Task: estimate the HSE06@PBE result for a sheet of Sn2SeTe (C2/m) (2 layers).
Answer: electron affinity χ 3.36 eV

Task: estimate the HSE06@PBE result for a 2D sheet of GeS$_2$ (No. 137) (1 ML).
Answer: electron affinity χ 3.74 eV

Q: What does PBE0@PBE give for a 2D sheet of α-Bi$_2$Se$_3$ (layer count 3)?
A: The electron affinity χ is 4.78 eV.

Task: estimate the WC result for the (0001) facet of alpha-quartz SiO$_2$ (No. 154) (9.1-Å-thick slab).
Answer: electron affinity χ 4.66 eV
In experiments on SiO2 (amorphous), the electron affinity is 0.9 eV (300 K, approximate).